PBEsol on HSE06 geometries predicts that substitutional carbon on the oxygen site (CO) in rocksalt MgO (charge +1, spin 3/2, about Oh symmetry, nucleus: Mg with 5 O at 1.98 to 2.10 Å and 1 C at 2.25 Å, 2.25 Å from the atom with the most spin, mean of 6 alike) (remark: the isotropic part lacks core polarization) has a ²⁵Mg Fermi contact term a_iso of -1.24 MHz and a magnesium-25 anisotropic HFCC b defined by A∥ = a_iso + 2b of -0.72 MHz.